Computed values

GGA-PBEsol gives Na$_{2}$FeC$_{5}$N$_{6}$H$_{4}$O$_{3}$ (#58) (-1% biaxial strain parallel to (001)) a largest Na–ligand distance in the first coordination shell of 2.515 Å and a perpendicular strain ε$_{⊥}$ along the (001) normal of 0.885 %.